compound  case  functional  remark  Bader charge of Mo (ground state) [e]
monoclinic HfO2(010) between Mo(110) electrodes  Mo atom (bonded to 1 O at 2.16 Å and 8 Mo at 2.61 to 3.13 Å; in the electrode's outer plane) in a stack  r2SCAN meta-GGA  one small model of the interface  0.08